zinc sulfide (F-43m, cubic), intrinsic stacking fault (ISF) on (111), under 3% compressive strain along the plane's normal, counting the work against that constant stress, repeated every 51 Å by TASK on r2SCAN geometries (remark: not checked against measurements; a shift away from the gap comes only from the repetition) → computed band gap reduction -0.021 eV, valence band maximum relative to that of the perfect crystal -0.007 eV, conduction-band-edge shift with respect to the defect-free crystal, ΔE$_{CBM}$ 0.014 eV
ZnO (P63mc), inversion domain boundary of the type IDB* on (11-20), repeated every 29 Å by HSE06 on r2SCAN geometries (remark: not checked against measurements; a shift away from the gap comes only from the repetition) → computed band gap reduction 0.001 eV, valence band maximum relative to that of the perfect crystal 0.016 eV, conduction-band-edge shift with respect to the defect-free crystal, ΔE$_{CBM}$ 0.015 eV
CdS (F-43m), shifted antiphase boundary on (110), after sliding sideways from the ideal structure, repeated every 30 Å by r2SCAN (remark: not checked against measurements; a shift away from the gap comes only from the repetition) → computed band gap reduction 0.058 eV, valence band maximum relative to that of the perfect crystal 0.105 eV, conduction-band-edge shift with respect to the defect-free crystal, ΔE$_{CBM}$ 0.047 eV
SiC (P63mc), single Shockley stacking fault (4,2) on (0001), 6H polytype, Zhdanov numbers counted towards the Si face, under 2% tensile biaxial strain in the plane, repeated every 45 Å by r2SCAN (remark: not checked against measurements; a shift away from the gap comes only from the repetition) → computed band gap reduction 0.215 eV, valence band maximum relative to that of the perfect crystal -0.008 eV, conduction-band-edge shift with respect to the defect-free crystal, ΔE$_{CBM}$ -0.222 eV
CdSe (F-43m), inclusion of four hexagonally stacked layers on (111), both faces together, repeated every 57 Å by r2SCAN (remark: not checked against measurements; a shift away from the gap comes only from the repetition) → computed band gap reduction 0.000 eV, valence band maximum relative to that of the perfect crystal 0.013 eV, conduction-band-edge shift with respect to the defect-free crystal, ΔE$_{CBM}$ 0.013 eV
boron nitride (F-43m, cubic), (110) antiphase boundary, after sliding sideways from the ideal structure, under 3% tensile strain along the plane's normal, counting the work against that constant stress, repeated every 30 Å by HSE06 on r2SCAN geometries (remark: not checked against measurements) → computed band gap reduction 1.083 eV, valence band maximum relative to that of the perfect crystal 1.051 eV, conduction-band-edge shift with respect to the defect-free crystal, ΔE$_{CBM}$ -0.032 eV, computed E$_{g}$ without the fault 5.443 eV
indium phosphide (F-43m, cubic), intrinsic stacking fault (ISF) on (111), under 3% compressive strain along the plane's normal, counting the work against that constant stress, repeated every 46 Å by r2SCAN (remark: not checked against measurements; a shift away from the gap comes only from the repetition) → computed band gap reduction -0.025 eV, valence band maximum relative to that of the perfect crystal -0.009 eV, conduction-band-edge shift with respect to the defect-free crystal, ΔE$_{CBM}$ 0.016 eV
indium arsenide (F-43m, cubic), (111) coherent twin boundary, a rotation twin, under 3% tensile strain along the plane's normal, counting the work against that constant stress, repeated every 36 Å by TASK on r2SCAN geometries (remark: not checked against measurements; a shift away from the gap comes only from the repetition) → computed band gap reduction -0.007 eV, valence band maximum relative to that of the perfect crystal 0.002 eV, conduction-band-edge shift with respect to the defect-free crystal, ΔE$_{CBM}$ 0.009 eV
Si (P63/mmc), inclusion of four cubically stacked layers on (0001), both faces together, repeated every 57 Å by HSE06 on r2SCAN geometries (remark: not checked against measurements; a shift away from the gap comes only from the repetition) → computed band gap reduction -0.025 eV, valence band maximum relative to that of the perfect crystal -0.022 eV, conduction-band-edge shift with respect to the defect-free crystal, ΔE$_{CBM}$ 0.003 eV
gallium arsenide (F-43m, cubic), (111) coherent twin boundary, a rotation twin, repeated every 36 Å by TASK on r2SCAN geometries (remark: not checked against measurements; a shift away from the gap comes only from the repetition) → computed band gap reduction 0.002 eV, valence band maximum relative to that of the perfect crystal 0.010 eV, conduction-band-edge shift with respect to the defect-free crystal, ΔE$_{CBM}$ 0.008 eV
beryllium oxide (P6$_{3}$mc, hexagonal), extrinsic SF on (0001), repeated every 50 Å by HSE06 on r2SCAN geometries → computed band gap reduction 0.447 eV, valence band maximum relative to that of the perfect crystal 0.058 eV, conduction-band-edge shift with respect to the defect-free crystal, ΔE$_{CBM}$ -0.389 eV, computed E$_{g}$ without the fault 9.564 eV
GaP (F-43m), intrinsic stacking fault on (111), under 3% tensile strain along the plane's normal, counting the work against that constant stress, repeated every 45 Å by r2SCAN (remark: not checked against measurements) → computed band gap reduction 0.027 eV, valence band maximum relative to that of the perfect crystal 0.019 eV, conduction-band-edge shift with respect to the defect-free crystal, ΔE$_{CBM}$ -0.008 eV
aluminum nitride (P6$_{3}$mc, hexagonal), growth-type intrinsic stacking fault (I1) on (0001), under 2% compressive biaxial strain in the plane, repeated every 48 Å by HSE06 on r2SCAN geometries (remark: not checked against measurements) → computed band gap reduction 0.311 eV, valence band maximum relative to that of the perfect crystal 0.059 eV, conduction-band-edge shift with respect to the defect-free crystal, ΔE$_{CBM}$ -0.252 eV, computed E$_{g}$ without the fault 5.986 eV